DFT results

crystal & symmetry & case & functional & magnetic moment per atom [Bohr magnetons per atom] \\
\hline
Hf₂WVO₈ & Cmmm & (100) biaxial strain, ε = +1% & DFT (LDA) & 0.24 \\
GdPd₉Tl₂ & R3̄m & - & PBE+U & 0.58 \\
Fe₁₃Sn₃ & Pm3̄m & - & TPSS & 1.83 \\
ErNbMo₄ & F4̄3m & +2% strain applied along the [110] axis & DFT-PBEsol & 0.44 \\
KNi₂P₄ & Fddd & - & DFT-PBE & 0.00 \\
NdB6 & Pm-3m & - & DFT (LDA) & 0.49 \\
Be₁₂V & I4/mmm & - & revTPSS & 0.04 \\
Ba₂LaRuO₆ & P1̄ & at 5 GPa & HSE06@PBE & 0.30 \\